First-principles data

1. Co3Pt5 in Cmmm, neutral Co vacancy (next to 2 Co and 10 Pt), 32-atom cell: GGA-PBEsol density of states N(E) averaged over approximately E<sub>F</sub> ± 0.4 eV 1.197 states/eV per atom, spin polarization around the Fermi energy -39.77 %, cell spin magnetic moment 27.25 μB, highest spin moment of any atom 1.954 μB
2. B2 ruthenium aluminide in Pm-3m, Pb-on-Ru substitution, substitution level 1/16: HSE density of states N(E) averaged over approximately E<sub>F</sub> ± 0.4 eV 0.420 states/eV per atom
3. Al4N3P in P3m1, neutral P-on-Al antisite (site 4 of 4), 32-atom cell: optB88-vdW density of states N(E) averaged over approximately E<sub>F</sub> ± 0.4 eV 0.019 states/eV per atom
4. TbRh3B2 in P6/mmm, no. 191: GGA-PBEsol density of states N(E) averaged over approximately E<sub>F</sub> ± 0.4 eV 1.279 states/eV per atom, spin polarization around the Fermi energy -69.66 %, highest spin moment of any atom 5.900 μB